At the r2SCAN+rVV10 + harmonic transition-state theory on rescaled rev-vdW-DF2 geometries and vibrations level, inward diffusion of S at the Si-terminated NbSi2(10-12) surface (1.0 S atoms/nm², from its most stable site on the surface to that up to 2.15 Å deep) (remark: not checked against measurements; a lower route may have been missed; rough, as the saddle is mainly a motion of other atoms; the saddle leads to a state with a displaced host atom) shows a log10 of the rate constant in s⁻¹ (200 °C) of -46.8, a log10 of the rate constant in s⁻¹ (300 °C) of -36.4 and a log10 of the rate constant in s⁻¹ (400 °C) of -29.1.
According to r2SCAN+rVV10, a zero-bias (short-circuit) capacitor with Rh(110) contacts on both faces of a P42/nmc Hf0.5Zr0.5O2(100) layer (8 cation planes thick, ordered alloy, clamped to the polar phase's lattice, pseudocubic indices, fourfold axis in the plane along the polar phase's long axis, fcc Rh strained to fit the film, abrupt single-domain model, at the wider of its two interfaces) (remark: not checked against measurements; the film didn't stay uniform, so its phase and any polarization are only the starting ones; the film reconstructed here) has an areal density of contacts from the film's O to the electrode's Rh of 7.6 per nm², a shortest length of contacts from the film's O to the electrode's Rh of 1.99 Å, a mean length of contacts from the film's O to the electrode's Rh of 2.04 Å, an areal density of contacts from the film's Zr to the electrode's Rh of 8.8 per nm², a shortest length of contacts from the film's Zr to the electrode's Rh of 2.74 Å and a mean length of contacts from the film's Zr to the electrode's Rh of 3.24 Å.
At the BEEF-vdW on rev-vdW-DF2 geometries level, an ordered monolayer of the carboxylic acid C11H5F17O2 (R-COOH → RCOO* + ½ H2, R = 1H,1H,2H,2H-perfluorodecyl) on clean ZrN(100) surface (Γ = 3.82 molecules nm⁻², 2/cell) (remark: this kind of calculation missed its lab check; such changes were mostly too negative) shows a change in work function on coating of 2.24 eV.
According to DFT-r2SCAN, an In atom (neighbours O at 2.15, 2.15, 2.18, 2.20, 2.26 and 2.41 Å; nearest metal Ga at 2.98 Å; 4.31 Å from the defect) at an O vacancy holding one H (charge 0; as H on metal; the missing O was bonded to 4 Ga; nearest metals Ga at 1.9 Å, Ga at 2.1 Å, Ga at 2.5 Å, Ga at 2.5 Å and Ga at 2.6 Å) in amorphous indium gallium oxide with an atomic In:Ga ratio of 1:5 (remark: not checked against measurements; a learned potential made the glass; it may ionize in a larger cell; this method's Ga and In couplings were 30 to 70% too small in two measured radicals; the isotropic part lacks core polarization; this form is never the stable one in HSE06) has an isotropic ¹¹⁵In hyperfine coupling of 199 MHz, a principal ¹¹⁵In hyperfine value (smallest in size) of 195 MHz, a principal ¹¹⁵In hyperfine value (middle in size) of 196 MHz and a principal ¹¹⁵In hyperfine value (largest in size) of 206 MHz.
According to DFT-r2SCAN, an In atom (bonded to 6 O; 3.37 Å from the defect) at interstitial H (charge -1; as H on metal; nearest metals Zn at 1.6 Å, In at 2.0 Å, In at 2.7 Å, Ga at 3.1 Å and In at 3.4 Å) in amorphous 3:1:1 indium-gallium-zinc oxide (remark: not checked against measurements; a learned potential made the glass; usually not the lowest form at this charge; without the cell's charged background, about 0.2 eV higher per unit of positive charge; with the core hole its sign may differ) has an initial-state In 1s binding-energy shift (relative to its element's mean in the defect-free film) of -0.05 eV and an initial-state In 1s binding-energy shift (relative to the same atom without the defect) of -0.39 eV.
According to harmonic transition-state theory on rev-vdW-DF2, SiCl2SiCl3* → SiCl3* + SiCl2* on Si/Ti-terminated Ti5Si3(0001) (remark: this method missed its lab check on barriers; the program warned about an electronic state) has a log10 of the forward rate constant in s⁻¹ (200 °C) of 8.8, a log10 of the forward rate constant in s⁻¹ (300 °C) of 9.5, a log10 of the forward rate constant in s⁻¹ (400 °C) of 9.9 and a log10 of the backward rate constant in s⁻¹ (300 °C, per site at unit coverages) of -8.8.
At the DFT-r2SCAN level, an O atom (bonded to 2 Ga and 1 Zn; 1.69 Å from the defect) at an O vacancy (charge 0; the missing O was bonded to 2 Ga and 1 Zn; nearest metals Zn at 1.5 Å, Ga at 1.8 Å, Ga at 2.1 Å, Zn at 3.1 Å and Zn at 3.3 Å) in amorphous 1:1:2 indium-gallium-zinc oxide (remark: not checked against measurements; a learned potential made the glass; includes a lasting rearrangement of the glass; with the core hole its sign may differ) shows an initial-state O 1s binding-energy shift (relative to its element's mean in the defect-free film) of -0.02 eV and an initial-state O 1s binding-energy shift (relative to the same atom without the defect) of 0.15 eV.
At the r2SCAN+rVV10 level, a C atom (in CO2; bonded to 2 O, and to N of the surface) of reacted CO2 (turned into CH2NO2 (with NH2 from the slab, on Al)) on AlN(0001), with NH2 on three in four of the top Al atoms and NH3 on the rest (coverage 1.00 per nm²) (remark: the slab has an unscreened polarization field; other products may be lower) shows a shortest bond length C-O of 1.23 Å, a longest bond length C-O of 1.32 Å, a bond length C-N (to the surface) of 1.36 Å and a height above the adsorbate-free surface's top heavy atom of 1.2 Å.
At the HSE06 (partly with r2SCAN force constants) + T-matrix and Boltzmann transport level, a Be substitutional in cubic carbon in Fd-3m, no. 227 (charge state +1, 3 unpaired electrons, free-carrier scattering neglected) (remark: the same calculation in r2SCAN missed its lab check on dopants that give free carriers; leaves out scattering by the defect's spin or reorientation; from a small supercell, whose images affect the defect strongly) shows a threshold defect concentration (lowering the lattice thermal conductivity at 300 K by 10%) of 2.7e+18 cm⁻³ and a threshold defect concentration (lowering the lattice thermal conductivity at 300 K by 50%) of 4.4e+19 cm⁻³.
According to HSE06-D3(BJ)//r2SCAN+rVV10 with a CCSD(T) cluster correction, the etch step (*O)2SiF2 + HF(g) + iPrOH(g) → (*O)SiF3 + *OH + CH3(CH(CH3)(OH))(g) (HF breaking the Si-O back bond, with iPrOH as the proton's relay; once the site has reacted with 1 HF) on amorphous SiO2 with 4.1 OH per nm² (at the Si that starts bonded to F at 1.57, F at 1.58, O at 1.60 and O at 1.61 Å, whose 1.61 Å bond breaks, 1.45 nm² cell) (remark: r2SCAN+rVV10 missed its lab check on barriers; one patch of a glass that a learned potential made; one site of one small amorphous model; the surface is metastable, as it has a lower form) has an activation barrier (from the adsorbed state) of 0.71 eV and an overall barrier (largest rise from any state to a later one, desorption included) of 1.00 eV.
At the DFT-r2SCAN level, one S atom captured by the Ti monovacancy in tetragonal TiAlN2 in I4_1/amd, no. 141 (S coordinated to 2 N, one Al atom shifted from its own site onto the Ti sublattice) (remark: not checked against measurements; the small cell strains the interstitial, raising its energy; the lone vacancy reconstructs, with one Al atom moved from its own site to a site of Ti) shows a binding energy of interstitial S to the vacancy (positive if they attract, without zero-point energy) of 1.39 eV and a binding energy of interstitial S to the vacancy (positive if they attract, with zero-point energy) of 1.39 eV.
At the rev-vdW-DF2 level, the reaction Rh(CH2CHCHCH2)(Cp)* → Rh(CH2CHCHCH2)* + (Cp)* on Rh(211) precovered with 1.7 (Cp) per nm² (1.78 nm² cell) (remark: the layer rearranges into a higher form than its reference, and a lower one may exist; the search may have missed a lower arrangement of the layer) shows a Rh-C distance in the transition state (breaking bond) of 2.57 Å, a magnitude of the transition state's imaginary frequency (rigid slab) of 50 cm-1, a net Bader charge on the adsorbate in the transition state of -0.40 e and a zero-point correction to the forward barrier of -0.02 eV.
At the r2SCAN+rVV10 level, polar orthorhombic (Pca21) ZrO2 ((101) film at -1% biaxial strain, uniform polarization reversal through the tetragonal structure) shows a volume per cation site (at the transition state) of 33.66 Å³ and a calculated band gap (at the transition state) of 4.79 eV.
According to DFT-HSE06, a Hf atom (bonded to 7 O at 2.06 to 2.30 Å; 1.8 Å from the defect's centre; 3.0 Å into the amorphous HfO2 from the interface) at an O vacancy with added 2 H (charge +2; 1.4 Å into the amorphous HfO2 from the interface) in a stack of HfO2 on Si(001) (remark: one small model of the interface; the passivant doesn't stay bonded at the defect) has an intrinsic-atomic-orbital (IAO) charge of Hf (ground state) of 1.57 e.
At the optB88-vdW//rev-vdW-DF2 level, the reaction Hf(N(CH3)2)3(NH)* → Hf(N(CH3)2)3N* + H* on Hf/N-terminated HfN(100) (remark: the same calculation in rev-vdW-DF2 missed its lab check) shows an activation barrier from the adsorbed reactant of 1.60 eV.
At the B2GP-PLYP-D3(BJ)//ωB97X-D3(BJ) level, gaseous Ni(CO)3(PMe3) (name: tricarbonyl(trimethylphosphine)nickel) (remark: not checked against measurements; spin-contaminated; the ion is at best metastable) shows an anion vertical detachment energy (the anion is in loosely held pieces) of 1.14 eV.
According to HSE06 on r2SCAN geometries, an O atom (bonded to 2 In and 1 Ga; 2.93 Å from the defect) at interstitial H (charge -1; as H on metal; nearest metals Ga at 1.5 Å, Ga at 2.6 Å, Ga at 2.8 Å, Ga at 3.4 Å and Zn at 3.4 Å) in amorphous In-Ga-Zn oxide (In:Ga:Zn = 1:2:1) (remark: such values missed their lab check; a learned potential made the glass; usually not the lowest form at this charge; includes a lasting rearrangement of the glass; the sign means little, as η is near 1) has a quadrupole coupling C_Q of ¹⁷O of 4.37 MHz.
At the RPBE//rev-vdW-DF2 level, the reaction MoH2(cyclo[CCHCHCHCH])(Cp)* → MoH2(Cp)* + cyclo[CCHCHCHCH]* on Si-terminated hexagonal MoSi2(10-11) (remark: this method puts whole depositions too far uphill) shows a reaction energy (each species adsorbed separately) of -0.76 eV.
At the DFT-HSE06 level, an adatom of Ti on free-standing monolayer SnSe (puckered) (remark: the same atoms are lower as another defect; an unsure charge correction; such values missed their lab check) shows a transition level above valence band (+2/+1) of 0.70 eV, a transition level below conduction band (+2/+1) of 0.90 eV and a transition level relative to the vacuum level (+2/+1) of -4.08 eV.
According to DFT-HSE06, an O vacancy with added S near the interface of amorphous SiO2 on amorphous InGaZnO4 (model 2) (1.3 Å into the amorphous InGaZnO4 from interface 2) (remark: one site in one model; a lower structure may be missing; the passivant doesn't stay bonded at the defect; an unsure charge correction; its depth differs with its charge; not checked against measurements) has a passivation reaction energy (negative if exothermic) exchanging atoms with orthorhombic S8 (Fermi level at mid-gap of amorphous InGaZnO4) of -1.88 eV and a passivation reaction energy (negative if exothermic) from H2S, releasing H2 (Fermi level at mid-gap of amorphous InGaZnO4) of -1.46 eV.
According to optB86b-vdW on r2SCAN geometries, a substitutional Fe impurity at the Ta site in hexagonal tantalum disilicide in P6_222, no. 180 (remark: not checked against measurements) has a solution energy (against bulk Fe and bulk Ta) of 1.66 eV.
At the rev-vdW-DF2 level, an ordered monolayer of the carboxylic acid C12H22O2 (R-COOH → RCOO* + H*, R = undec-10-enyl, H* on a surface anion) on bare monoclinic HfO2(001) (3.79 molecules per nm², 1 per cell) (remark: not checked against measurements; the surface may rebuild to a lower form; includes a rearrangement of the surface) shows a reaction energy per molecule (from the uncoated surface and the gas, negative if favourable) of -3.18 eV and a reaction energy per area (from the uncoated surface and the gas, negative if favourable) of -12.1 eV/nm².
According to DLPNO-CCSD(T)/CBS//B3LYP-D4 plus ωB97M-V/SMD solvation, Ge-Ge bond cleavage by HF in the germanium cluster model GeH2(GeH3)-GeH3 in water (no additional explicit H2O molecules, 1 mol/L etchant, direct route without an adduct) (remark: this method missed its lab check; ωB97M-V's barriers for Ge and SiGe are far above those from measured etch rates) has a Gibbs energy barrier at 25 °C (largest rise from the reactants or any minimum reached first) of 208.9 kJ/mol and a log10 of the Eyring rate per bond in s⁻¹ (25 °C, 1 mol/L of etchant) of -23.8.
At the harmonic transition-state theory on r2SCAN+rVV10//rev-vdW-DF2 level, CH3C(CH2)OH(a) → CH3C(CH)OH(a) + H(a) on the Pt(111) facet (remark: the same calculation in rev-vdW-DF2 missed its lab check on barriers) shows a log10 of the forward rate constant in s⁻¹ (200 °C) of 7.7, a log10 of the forward rate constant in s⁻¹ (300 °C) of 8.6, a log10 of the forward rate constant in s⁻¹ (400 °C) of 9.3, a log10 of the backward rate constant in s⁻¹ (300 °C, per site at unit coverages) of 6.0 and a log10 of the reaction probability per collision from the gas (300 °C) of 0.0.
According to DFT-HSE06, a substitutional Os impurity at the Ga site in wurtzite gallium(III) nitride in P6_3mc, no. 186 (charge +3, spin 1, about C3v symmetry, nucleus: Ga with 4 N at 1.94 to 1.96 Å, 4.55 Å from the atom with the most spin, mean of 3 alike) (remark: the isotropic part lacks core polarization) has a principal ⁶⁹Ga hyperfine value (smallest in size) of -1.26 MHz, a principal ⁶⁹Ga hyperfine value (middle in size) of -1.36 MHz and a principal ⁶⁹Ga hyperfine value (largest in size) of -1.78 MHz.
At the rev-vdW-DF2 level, dissociation of adsorbed Si2Cl6 into adsorbed SiCl2SiCl3 and adsorbed Cl on Ni-terminated δ-Ni2Si(100), axes ordered b < a < c, at a PF3 precoverage of 1.9 nm⁻² (slab area 1.05 × 10⁻¹⁴ cm² per cell) shows a Cl-Si distance in the transition state (breaking bond) of 2.12 Å, a magnitude of the transition state's imaginary frequency (rigid slab) of 103 cm-1, a net Bader charge on the adsorbate in the transition state of -0.06 e and a zero-point correction to the forward barrier of -0.01 eV.
According to DFT-r2SCAN, O_i at an asymmetric Σ27 GB in bcc W ((1 -4 1)/(-11 -4 5), 35.4°) (MLIP stability rank 63/88 (rank 1 most stable), solute coverage 0.78 atoms/nm²) (remark: not checked against measurements) has a segregation energy from its most stable site in bulk W (negative if bound) of -0.83 eV.
At the DFT-r2SCAN level, a substitutional Ir impurity at the Al site in cubic ordered Ga0.875Al0.125As in F-43m, no. 216 (atomically ordered alloy) (remark: this charge state isn't settled) shows a Bader charge of the Ir atom (defect charge -1) of -0.34 e.
At the binary-encounter-Bethe (BEB) theory on Hartree-Fock orbitals with an ωB97M-V threshold level, gaseous HfCl3(hmds) (name: (bis(trimethylsilyl)amido)trichlorohafnium) (remark: not checked against measurements) shows a total electron-impact ionization cross section at 10 eV of 0.0864 Å², a total electron-impact ionization cross section at 12 eV of 0.406 Å², a total electron-impact ionization cross section at 15 eV of 3.25 Å², a total electron-impact ionization cross section at 20 eV of 12.0 Å², a total electron-impact ionization cross section at 30 eV of 24.3 Å² and a total electron-impact ionization cross section at 50 eV of 34.4 Å².
According to DFT-r2SCAN, the H interstitial next to a substitutional Ti impurity at the Si site in beta-silicon nitride in P6_3/m, no. 176 (spin magnetic moments of 1 and 0 μB in charge states 0 and -1, respectively, metastable in charge state -1) has a mass-weighted displacement ΔQ between the charge states (0/-1) of 2.11 amu^½ Å and a largest displacement of an atom between the charge states (0/-1) of 0.16 Å.
According to PBEsol on r2SCAN+rVV10 geometries, a vacuum-separated ZrO2 (001) slab containing 6 cation planes and constructed from the non-centrosymmetric orthorhombic structure (space group Pca2_1) (c-axis polarization, 1×2 cell (53 Å²) containing 1 O vacancy and 1 Be in place of Zr, the dopants in the outermost cation plane on the P+ side, with 2 OH⁻ adsorbed on P+ and 2 H⁺ on P−) (remark: not checked against measurements; includes a lasting rearrangement of the host) has a solution energy (taking up wurtzite BeO and giving off monoclinic ZrO2) of 0.858 eV per Be.
According to DFT-r2SCAN, cubic Mo3Al in Pm-3n, no. 223 (Cr3Si-type, uniaxial tension along [100], other stress components relaxed) has a volume change (at 15% tensile strain) of 9.3 % and a volume change (at 17.5% tensile strain) of 10.9 %.